| Crystal | Case | Theory | Remark | O–H bond length [Å] | Length of the O-Ta bond to the adsorbed species [Å] | r(H···O) as hydrogen-bond donor [Å] |
|---|---|---|---|---|---|---|
| hydroxylated α-Al₂O₃(0001) surface with 15.3 bridging OH groups per nm² | surface O atom (bonded to H, and to Ta of the adsorbate; donating an H bond to O; 1.1 Å above the adsorbate-free surface's top heavy atom) beside reacted TaBr5 (turned into Br5HOTa (with OH from the slab, with no bond to the surface)), surface coverage 0.73 nm⁻² | r2SCAN+rVV10 | other products may be lower | 1.00 | 1.95 | 1.75 |